Simulation summary

crystal	system	functional	remark	C 1s core-level binding energy (CLBE, Fermi-level reference, aligned to one measured peak) [eV]
pristine CoSi2(111) terminated by a complete Si–Co–Si triple layer	C atom (in C5O5W; bonded to O and W; one of 5 alike) of reacted W(CO)6 (split into C5O5W (on Co and Si) and CO (on Co)), coverage 0.91 per nm²	r2SCAN ΔSCF on r2SCAN+rVV10 geometries	its lab check passed, but had no case like this; other products may be lower	286.02